Calculated properties

PET-OMAD-S (machine-learned potential) predicts that Ir2CuAl4 (R-3m, no. 166) has a lowest q = 0 optical phonon frequency ν_opt (minus sign if imaginary) of 64.54 cm⁻¹. SevenNet-l3i5 (machine-learned potential) gives TiTa2NbO8 (C222, no. 21) a lowest q = 0 optical phonon frequency ν_opt (minus sign if imaginary) of -167.4 cm⁻¹.